Simulation summary

A neutral C atom on Si's site in Cl/Si(110) (surface supercell of 1.25 nm²) was studied in HSE06-D3(BJ)//r2SCAN+rVV10 (remark: r2SCAN+rVV10 missed its lab check; includes the strain of a crowded layer), where its segregation energy from the sixth atomic layer to the top atomic layer, negative if favourable equals -0.21 eV, its segregation energy from the 6th to the 2nd atomic layer, negative if favorable equals -0.78 eV, its 6th-to-3rd-layer segregation energy, negative when segregation is favoured equals -0.23 eV and its segregation energy from the sixth to the fourth atomic layer, negative if favourable equals -0.09 eV.
H₂SO₄-assisted hydrolysis of the Si–O bond in the SiO₂ cluster model Si(OH)₂F-OSiH₃ in aqueous solution (explicit solvation by 3 extra waters, 1 molar etchant in preassociated form, associative channel) was studied in PBE0-D3(BJ)/SMD//B3LYP-D4 (remark: this method missed its lab check), where its free energy of the pre-reaction complex with respect to the isolated reactants at 25 °C equals 16.4 kJ mol⁻¹, its ΔG of TS1 for Si-O bond formation at 25 °C with respect to the separate reactants equals 58.1 kJ mol⁻¹, its relative Gibbs energy of intermediate 1 (adduct, 25 °C, separated reactants = 0) equals 40.9 kJ mol⁻¹, its relative free energy of the second transition structure (H transfer) at 25 °C, with the sum of the isolated reactants set to zero equals 59.7 kJ mol⁻¹, its second-intermediate free energy referenced to the free reactants (adduct, 25 °C) equals 57.2 kJ mol⁻¹ and its relative Gibbs energy of intermediate 3 (adduct, 25 °C, separated reactants = 0) equals 60.0 kJ mol⁻¹.
MeCHO adsorbed on bare Cu(111) (undissociated, 1.14 molecules/nm²) was studied in r2SCAN+rVV10, where its energy cost of deforming the surface to its adsorbed geometry equals 0.04 eV, its deformation energy of the adsorbate equals 0.02 eV, its interaction term of the adsorption energy, with adsorbate and surface in their deformed geometries equals -0.57 eV and its nonlocal correlation contribution to the adsorption energy (dispersion) equals -0.21 eV.
Within r²SCAN, an O atom (bonded to 2 In and 1 Zn; 3.68 Å from the defect) at an O vacancy holding one H (charge -1; as H on metal; the missing O was bonded to 2 Ga and 1 Zn; nearest metals Ga at 1.4 Å, Ga at 1.4 Å, Zn at 1.9 Å, Ga at 3.8 Å and In at 3.8 Å) in amorphous InGaZnO₄ with a low mass density of 5.24 g cm⁻³ (remark: not checked against measurements; a learned potential made the glass; metals trap two of the electrons, and in HSE06 such forms are almost never as stable as charge +1; without the cell's charged background, about 0.2 eV higher per unit of positive charge; with the core hole its sign may differ) is found to have an initial-state O 1s core-level binding energy shift relative to the O average in the defect-free film of -0.23 eV and an initial-state O 1s core-level binding energy shift relative to the same atom in the defect-free structure of -0.01 eV.